Computed values

## Pt2Si (P-62m), (21-31) surface
r2SCAN meta-GGA results
surface energy γ: 1.54 J/m^2

## Sr3Si6O9N4 (P3)
HSE06 hybrid DFT results
calculated band gap: 5.75 eV

## Sr6ZrO8 (Fm-3m)
r2SCAN meta-GGA results
volume: 17.4 A^3/atom

## AgIn2AsTe2 (I-4m2)
QSGW results
QSGW direct band gap: 0.71 eV

## Ba2LuO4 (I4/mmm)
r2SCAN meta-GGA results
max. atomic moment: 0.26 μ_B
saturation magnetic polarisation Js: 0.10 T
magnitude of the spin polarisation of the Fermi-level density of states: 96 %
magnetic energy difference ΔE = E_other − EFM (lowest-energy other order): 7 meV per magnetic atom

## LuSbS3 (P2_1/m)
Boltzmann equation in r2SCAN+D4 results
fraction of the phonon thermal conductivity carried by interband tunneling at 300 K (r2SCAN BTE): 3.17 %
Tr(κL)/3 at 300 K from DFT (r2SCAN) and the Boltzmann transport equation: 4.65 W/m·K
mode-averaged phonon linewidth normalized by frequency at 300 K in r2SCAN with van der Waals corrections: 1.9 %
smallest principal value of the lattice thermal conductivity tensor at 300 K from the Boltzmann transport equation with r²SCAN: 0.93 W/m·K
ratio of the largest to the smallest principal lattice thermal conductivity at 300 K in r2SCAN with van der Waals interactions: 8.3

## Na6Hf2O7 (C2/c), temperature: 300, mass of: Na, mass: 137.0
Boltzmann equation in r2SCAN, with Na's mass set to 137 results
average lattice thermal conductivity at 300 K (BTE, r2SCAN) with the atomic mass of one element changed: 2.44 W/m·K
r2SCAN Boltzmann-transport lattice thermal conductivity κl along the best-conducting direction at 300 K after mass substitution on one element: 2.66 W/m·K
r2SCAN BTE phonon thermal conductivity κph in the direction of poorest heat conduction at 300 K, with one element assigned a different mass: 2.16 W/m·K
r2SCAN-BTE phonon thermal conductivity anisotropy factor (highest/lowest direction) at 300 K after changing the atomic mass of one element: 1.23
isotopically pure average lattice thermal conductivity at 300 K (r2SCAN, BTE, one element's mass changed): 2.44 W/m·K
mean relative phonon linewidth at 300 K (BTE, r2SCAN, one element's mass changed): 2.68 %

## Sc4Mg3Co (P4/mmm)
r2SCAN meta-GGA results
calculated band gap: 0.00 eV